Calculated properties

Ti2Cd (I4/mmm) was studied in HSE06 hybrid DFT, where its N(E) within ~0.2 eV of EF equals 0.314 states/eV per atom and its average vF equals 3.545 10⁵ m/s.

NbCr2C2 (R-3m) (-0.75% uniaxial strain along [1-100]) was studied in DFT (PBEsol), where its calculated Eg equals 0.00 eV.

Within CHGNet 0.3.0 (machine-learned potential), PdNiPt8 (P4/m) (+1.6% biaxial strain in the (001) plane, other dimensions held) (remark: without LO-TO splitting) is found to have a highest phonon wavenumber at q = 0 (without LO–TO splitting) of 142 cm-1.

Within DFT (PBEsol), LiBrF4 (I-4) is found to have an electron band mass of 2.36 m_e.